Simulation summary

crystal; system; theory; remark; formation energy (charge -1) [eV]
F_O in amorphous In-Ga oxide (In:Ga = 1:2); on a threefold O site with Ga (1.81, 1.86 Å) and In (2.06 Å) neighbors in the defect-free host, Fermi energy at the conduction band edge, with respect to ½F2 and ½O2; HSE06; "a learned potential made the glass; not checked against measurements; one site in one model; the ion has left its site, so it's more like an interstitial near a neutral vacancy"; 0.54